Calculated properties

formula; symmetry; system; theory; remark; result
4H-SiC; P63mc; tungsten incorporated on the silicon sublattice, charge-state-specific ground-state geometry; HSE06; not checked against measurements; "change in formation energy at a hydrostatic volume change of -1.5% (charge +1, Fermi level at the valence band top) 141 meV; change in formation energy at a hydrostatic volume change of +1.5% (charge +1, Fermi level at the valence band top) -136 meV; change in formation energy at -2% biaxial strain in the (001) plane (charge +1, Fermi level at the valence band top) 491 meV; change in formation energy at +2% biaxial strain in the (001) plane (charge +1, Fermi level at the valence band top) -327 meV; change in formation energy at -1% strain under uniaxial stress along [100] in the most favourable orientation (charge +1, Fermi level at the valence band top) 128 meV; change in formation energy at +1% strain under uniaxial stress along [100] in the most favourable orientation (charge +1, Fermi level at the valence band top) -63 meV"
surface reaction O2(ads) → 2 O(ads) on Si-terminated PtSi(011) (lattice constants b < a < c); -; -; harmonic transition-state theory on rev-vdW-DF2; "this method missed its lab check on barriers; the surface itself rearranges; it probably has a faster way to split; no saddle, as the path falls straight to the products; a reactant or product has no intact minimum"; log10 of the backward rate constant in s⁻¹ (300 °C, per site at unit coverages) -11.3
gaseous NiCl; -; name: nickel monochloride; ωB97M-V//ωB97X-D3(BJ); "an electronic state is unsure; not a one-electron transition, so may not be a spectrum's first strong band"; change in the cation's energy on relaxing from the neutral's geometry -0.06 eV
amorphous SiO2 with 4.1 OH/nm²; -; reaction O-H* + AlMe2(OiPr) → O-AlMe(OiPr)* + CH4 (AlMe2(OiPr) = isopropoxodimethylaluminium), simulation cell cross-section 1.45 nm²; optB88-vdW//r2SCAN+rVV10; "not checked against measurements; one patch of a glass that a learned potential made; the gaseous product is hardly bound there; the slab has a lower form"; reaction energy (from the separated reactants to the adsorbed products) -2.40 eV
a-InGaZnO (In:Ga:Zn = 5:1:3); -; "In atom (bonded to 5 O and 1 H; to 5 O without the defect; 1.90 Å from the defect) at interstitial H (charge -1; as H on metal; nearest metals Zn at 1.7 Å, In at 1.9 Å, In at 2.9 Å, Zn at 3.1 Å and In at 3.5 Å)"; r²SCAN; "not checked against measurements; a learned potential made the glass; usually not the lowest form at this charge; includes a lasting rearrangement of the glass; without the cell's charged background, about 0.2 eV higher per unit of positive charge; with the core hole its sign may differ"; "initial-state In 1s binding-energy shift (relative to its element's mean in the defect-free film) 0.31 eV; initial-state In 1s binding-energy shift (relative to the same atom without the defect) 0.63 eV"
Si-N cleavage reaction in silicon nitride wet etching by aqueous OH⁻ (model cluster Si(NH2)2(OH)-N(SiH3)2); -; extra explicit waters: 3, etchant: 1 M, mechanism: associative; PBE0-D3(BJ)/SMD//B3LYP-D4; "this method missed its lab check; ωB97M-V's Si-N barriers are far below those from measured etch rates"; "Gibbs energy barrier at 25 °C (largest rise from the reactants or any minimum reached first) 64.7 kJ/mol; log10 of the Eyring rate per bond in s⁻¹ (25 °C, 1 mol/L of etchant) 1.5"
low-density a-InGaZnO4 model with ρ = 4.75 g·cm⁻³; -; "Ga atom (bonded to 4 O; 3.94 Å from the defect) at an O vacancy holding one H (charge +1; as H on metal; the missing O was bonded to 1 Ga and 2 Zn; nearest metals Ga at 1.8 Å, Zn at 2.1 Å, Zn at 2.8 Å, In at 3.1 Å and Ga at 3.7 Å)"; r²SCAN; "not checked against measurements; a learned potential made the glass; without the cell's charged background, about 0.2 eV higher per unit of positive charge; with the core hole its sign may differ"; "initial-state Ga 1s binding-energy shift (relative to its element's mean in the defect-free film) -0.41 eV; initial-state Ga 1s binding-energy shift (relative to the same atom without the defect) 0.13 eV"
wurtzite GaN; P63mc; nitrogen vacancy paired with phosphorus incorporated on the nitrogen sublattice, net charge +1 e; r²SCAN; such values missed their lab check; "initial-state N 1s binding-energy shift from the perfect crystal (mean over 2 atoms 2.8 Å from the defect's centre) 0.36 eV; initial-state N 1s binding-energy shift from the perfect crystal (one atom 3.5 Å from the defect's centre, the lower in value of 2 sorts there) 0.62 eV; initial-state N 1s binding-energy shift from the perfect crystal (one atom 3.5 Å from the defect's centre, the higher in value of 2 sorts there) 0.69 eV; initial-state N 1s binding-energy shift from the perfect crystal (one atom 4.2 Å from the defect's centre, the lower in value of 2 sorts there) 0.39 eV; initial-state N 1s binding-energy shift from the perfect crystal (mean over 2 atoms 4.2 Å from the defect's centre, the higher in value of 2 sorts there) 0.59 eV; initial-state N 1s binding-energy shift from the perfect crystal (one atom 4.7 Å from the defect's centre) 0.48 eV"
thermal ALD of molybdenum on Mo(110) with Mo(C6H6)(CO)3 as the precursor, followed by O3 and then H2; -; doses: 10 Pa for 2 s then 100 Pa for 10 s then 100 Pa for 10 s, with 5 s purges; a mean-field microkinetic model on RPBE//rev-vdW-DF2 (worse than guessing on published processes); "this model missed its lab check; the model has no sink for the precursor's carbon, so any that stays limits growth; saturation is unsure, as dense layers rebuild the surface; unlimited, CVD-like growth from an endless supply of gas, with solid Mo2C favoured"; net Mo growth per cycle (200 °C) 100 atoms/nm²
one added water molecule (whole or as two hydroxyls) in amorphous In-Zn oxide (In:Zn = 1:1); -; at a site beside a void where it rests at charge 0 as two hydroxyls, with O bonded to Zn at 1.96 Å, In at 2.11 Å, and O bonded to In at 2.22 Å, In at 2.23 Å, In at 2.55 Å, Fermi level at the conduction band minimum, against water vapour; r²SCAN; "a learned potential made the glass; not checked against measurements, and a related check on crystals missed; without dispersion; one site in one model"; formation energy (charge 0) -1.18 eV
polar o-HfO2 with 3.12% of the cations replaced by Sr and 1.56% of the O sites left vacant as compensation; -; biaxially strained (-1%) (111) film, single Hf31SrO63 SQS, coherent polarization reversal by exchange of the polar and nonpolar spacer layers; PBEsol; "the same calculation in r2SCAN+rVV10 missed its lab check; real films switch at far lower fields"; "intrinsic coercive field from the path's steepest slope (forward) 14.2 MV/cm; intrinsic coercive field from the path's steepest slope (backward) 11.7 MV/cm"
Mo(NtBu)2(NMe2)2 adsorbed on Ru(0001), with a quarter layer of O in hcp hollows (2×2); -; adsorbed as the whole molecule, 0.57 per square nanometre; vdW-DF2; -; shortest bond from adsorbate Mo to surface O 2.37 Å